HSE06 run on Ba3Y2F12 (P4/mbm, tetragonal) finished: calculated least direct gap = 9.40 eV, calculated band gap with spin-orbit coupling = 9.39 eV
HSE06 run on Sr2BN2I (P21/m, monoclinic) finished: calculated least direct gap = 3.79 eV, calculated band gap with spin-orbit coupling = 3.64 eV, calculated least direct gap with spin-orbit coupling = 3.79 eV
HSE06 run on spinel CuCrTiS4 (Imma, orthorhombic) finished: calculated least direct gap = 0.27 eV
HSE06 run on C35H33NO4S (P1, triclinic) finished: calculated least direct gap = 3.94 eV, calculated band gap with spin-orbit coupling = 3.89 eV